DFT results

Pb2Si3C3 in Pm, #6 by HSE (remark: without LO-TO splitting) -> highest-frequency Γ mode without LO–TO splitting 978 cm-1